Simulation summary

Calculations on a (100)-oriented SrCuZnGe2 surface [P4/nmm] (8.6 Å film) with HSE03 (remark: doubtful) yield a DOS near EF (about ±0.2 eV) of 0.399 states/eV per atom.
Calculations on a film with its surfaces parallel to the (010) planes of Ca2PtP (about 9 Å thick (on the ordered crystal's own axes), with Sr for the outermost Ca) with optB88-vdW yield a DOS near EF (about ±0.2 eV) of 0.495 states/eV per atom.
Calculations on the (110) surface of Nb8Ni [I4/mmm] (13.5 Å film) with r2SCAN+rVV10 yield a DOS near EF (about ±0.2 eV) of 1.111 states/eV per atom.
With DFT (r2SCAN), we obtain for a (010)-oriented CoNi2Se4 surface [C2/m] (3.6 Å film) a DOS near EF (about ±0.2 eV) of 0.900 states/eV per atom.